K2Pd3Ge [R-3m] by r2SCAN => mass density 6.58 g/cc, decomposition energy (negative if stable) 52 meV atom⁻¹, atomisation energy per atom 3.22 eV per atom, electronic DOS g(E_F) 0.41 per eV per atom
Ba2HfTiO6 [Fm-3m] by r2SCAN => volume 13.6 Å3/atom
spinel CdIn2O4 [Fd-3m] by HSE06 => theoretical lowest direct bandgap 2.61 eV
ReIr2B2 [I4/mmm] by LDA => volume 11.0 Å3/atom
BaZn (111) surface [Pm-3m] by PBE => workfunction 2.51 eV
LaTi6Rh3 [Cmcm] by r2SCAN => formation energy per atom -0.56 eV per atom
−0.3% strained Ru(0001) with a surface layer of Pt and a subsurface layer of Rh by RPBE => d-band center ε_d -2.45 eV, minimum energy change for swapping with a second-layer atom 0.57 eV, signed deviation of OH from the scaling relation 0.25 eV
NaCl-type EuS by HSE06 => formation energy per atom -2.32 eV per atom; vs measured: formation enthalpy -106.7 kcal/mol (298 K)
Ba2RhIr3 [Pmna] by r2SCAN => mass density 12.97 g/cc, atomisation energy per atom 5.28 eV per atom, electronic DOS g(E_F) 0.77 per eV per atom
CsBa2PtAg4 [R-3m] by r2SCAN => volume 32.4 Å3/atom
Heusler ThAu2In by PBE => formation energy per atom -0.65 eV per atom
Ga4As2Se3 [Imm2] by r²SCAN+rVV10 => magnetization M 0.00 μB/atom
InAs at +1.2% strain by PBEsol => ΔE_f relative to the binaries 0.0 meV atom⁻¹
⅓ Br + ⅓ F + ⅓ N on Ge(111) by PBEsol => E_grafting 0.709 eV per site
TlLaI4 [C2/m] by r²SCAN+rVV10 => formation energy per atom -1.35 eV per atom
orthorhombic WP by PBE => magnetization M 0.00 μB/atom
CH2-bridged dimer H2N–Si(NH)–CH2–Si–OH subjected to +0.5% strain by VASP (PBE, half hole) => N 1s binding energy shift 0.57 eV, ΔE_B(Si 2p) of the right atom 1.09 eV
AlInAs2/InAs (cation first, ε = +0% in InAs) by our DFT code (PBE) (remark: positive if it keeps its carrier in the second material) => valence-band discontinuity ΔE_V 0.0433 eV, ΔE_c 0.603 eV
Lu3Pd4 [R-3] by r2SCAN => formation energy per atom -0.97 eV per atom
B20 PtGa (110) surface by r2SCAN => workfunction 4.79 eV
GdRuC [P-6m2] by r2SCAN => mass density 9.46 g/cc, decomposition energy (negative if stable) 284 meV atom⁻¹, atomisation energy per atom 6.05 eV per atom, electronic DOS g(E_F) 0.72 per eV per atom
Pt/Re/Ru(0001) at +1.5% strain, 220 °C by our DFT code (PBE) => d-band center ε_d -3.00 eV, minimum energy change for swapping with a second-layer atom 1.21 eV, adsorption energy (ΔE_ads) for CO -1.17 eV, adsorbate–substrate stretch frequency of on-top CO 438 1/cm, C-O bond stretching frequency of CO in the on-top position 2060 1/cm
Pd3Ga4Sn3 [Im-3m] by r²SCAN+rVV10 => formation energy per atom -0.28 eV per atom
CsPt5 [P6/mmm] by PBE => formation energy per atom 0.08 eV per atom